Crystal  Space group  Case  Method  Remark  Result
AlB2-type magnesium diboride  -  wavelength: 633, thickness: 10  r2SCAN, for the best-conducting or the mean polarisation  above a zero of ε1 at 2.34 eV that is too damped to count  energy of the lowest plasmon for the best-conducting or the mean polarisation 20.09 eV
Ca3MgNi8O16  Pm  -  r²SCAN  -  density 5.44 g/cm³; energy above competing phases 22 meV/atom; cohesive energy 4.92 eV/atom; states at Fermi level 0.24 per eV per atom